CrV2S4 [C2/m, #12], gap: HSE06 by Meep, on r²SCAN -> mask's best-focus shift between two pitches 6.5 nm, dense L/S contrast of the mask 96.3 %